r2SCAN+rVV10 run on BaAcGaS₄ in P2₁/m finished: number of electrons in occupied 5f states per Ac atom = 0.5, centroid of the occupied Ac 5f PDOS (E_VBM = 0) = -2.84 eV, number of electrons in occupied 3p states per S atom = 4.8, centroid of the occupied S 3p PDOS (E_VBM = 0) = -2.02 eV
DFT-r2SCAN run on Sr6CeO8 in Fm-3m finished: number of electrons in occupied 5d states per Ce atom = 1.6, centroid of the occupied Ce 5d PDOS (E_VBM = 0) = -1.79 eV, number of electrons in occupied 4f states per Ce atom = 0.9, centroid of the occupied Ce 4f PDOS (E_VBM = 0) = -0.53 eV, number of electrons in occupied 2p states per O atom = 5.2, centroid of the occupied O 2p PDOS (E_VBM = 0) = -0.99 eV
DFT-r2SCAN run on Mg4Pt2InAl in P-6m2 finished: number of electrons in occupied 5d states per Pt atom = 9.2, occupied Pt 5d band center relative to the Fermi level = -3.62 eV, number of electrons in occupied 5s states per In atom = 1.4, occupied In 5s band center relative to the Fermi level = -6.07 eV, number of electrons in occupied 5p states per In atom = 3.0, occupied In 5p band center relative to the Fermi level = -3.00 eV
r2SCAN+rVV10 run on Ac₅GaTe₈ in I4̄ finished: number of electrons in occupied 4s states per Ga atom = 1.9, centroid of the occupied Ga 4s PDOS (E_VBM = 0) = -3.74 eV, number of electrons in occupied 4p states per Ga atom = 1.1, number of electrons in occupied 6d states per Ac atom = 1.9, number of electrons in occupied 5f states per Ac atom = 0.5, centroid of the occupied Ac 5f PDOS (E_VBM = 0) = -2.76 eV
r2SCAN+rVV10 run on C₁₈H₁₂N₂O in Pc finished: number of electrons in occupied 2p states per N atom = 3.3, centroid of the occupied N 2p PDOS (E_VBM = 0) = -5.12 eV
DFT-r2SCAN run on cubic Laves phase LaMg₂ finished: number of electrons in occupied 5d states per La atom = 2.8, occupied La 5d band center relative to the Fermi level = -1.13 eV, number of electrons in occupied 4f states per La atom = 0.1, occupied La 4f band center relative to the Fermi level = -0.64 eV
DFT-r2SCAN run on La₂PtCu₄Ge₃ in P4̄m2 finished: number of electrons in occupied 3d states per Cu atom = 9.7, occupied Cu 3d band center relative to the Fermi level = -3.24 eV, number of electrons in occupied 4s states per Ge atom = 1.5, occupied Ge 4s band center relative to the Fermi level = -8.72 eV, number of electrons in occupied 4p states per Ge atom = 3.2, occupied Ge 4p band center relative to the Fermi level = -2.89 eV
DFT-r2SCAN run on Y3Sc2Cu3 in Immm finished: number of electrons in occupied 4d states per Y atom = 2.3, occupied Y 4d band center relative to the Fermi level = -1.85 eV, number of electrons in occupied 3d states per Sc atom = 1.9, occupied Sc 3d band center relative to the Fermi level = -0.99 eV, number of electrons in occupied 3d states per Cu atom = 9.7, occupied Cu 3d band center relative to the Fermi level = -3.24 eV